Formula, Space group, System, Functional, Remark, Result
Au₃Ag₄ (010) surface, Immm, 6.1 Å thin film, HSE12s, -, calculated band gap 0.00 eV
CaCuIn2, Cmcm, "(010) surface, 5.3 Å film", HSE06, doubtful: it includes the strain energy of another functional's geometry, surface energy 0.69 J/m2
FePt2, I41/amd, "(001) surface, 17.2 Å film", PBEsol, -, net moment 1.26 μB/atom
Ti2VSi3, Amm2, "(010) surface, 7.5 Å film", HISS, -, density of states within about 0.2 eV of the Fermi level 0.407 states/eV per atom
CrAsSe, Pca2₁, "neutral Cr vacancy, supercell of 24 atoms", HSE06, -, calculated widest gap near the Fermi level 0.638 eV; calculated gap between filled and empty levels 0.638 eV; net spin moment of the cell 18 μB; largest spin moment on one atom 3.222 μB
La₂BiS, R3̄m, "Ba at the La position, 1/14 substitution", vdW-DF3-opt1, doubtful: it includes the strain energy of another functional's geometry, substitution energy 0.41 eV
NbCrP, P-62m, "(10-10) surface, 5.5 Å film", PBEsol, -, net moment 0.29 μB/atom
2H delafossite CuAlO₂, -, "Cd at the Cu position, 1/8 substitution", BEEF-vdW, doubtful: it includes the strain energy of another functional's geometry, substitution energy 1.33 eV
Ti₂CSb (112̄0) surface, R3̄m, 8.0 Å thin film, r²SCAN, -, work function 4.02 eV
NbSe₅, Cmcm, "free-standing 2D crystal, layer count 2", LDA, doubtful, work function 4.49 eV
Pt₅InBi, P4/mmm, "Sn at the Bi position, 1/4 substitution", AM05, -, density of states within about 0.4 eV of the Fermi level 0.402 states/eV per atom
MgIn2Se4, I-4, "Te substituting for Se, 1 in 20", evGW@r²SCAN, -, calculated widest gap near the Fermi level 2.669 eV; calculated gap between filled and empty levels 2.669 eV